First-principles data

1. CH2OH adsorbed on Si-terminated ZrSi2(021) (axes c < a < b): rev-vdW-DF2 shortest bond from adsorbate C to surface Si 1.93 Å, shortest bond from adsorbate O to surface Zr 2.34 Å, C-H bond length within the adsorbate 1.10 Å, C-O bond length within the adsorbate 1.47 Å, O-H bond length within the adsorbate 0.98 Å
2. CHCHNH2 adsorbed on Co/Si-terminated CoSi2(110): rev-vdW-DF2 shortest bond from adsorbate C to surface Si 1.87 Å, shortest bond from adsorbate C to surface Co 2.02 Å, shortest bond from adsorbate N to surface Si 1.97 Å, C-H bond length within the adsorbate 1.09 Å, C-C bond length within the adsorbate 1.42 Å, C-N bond length within the adsorbate 1.50 Å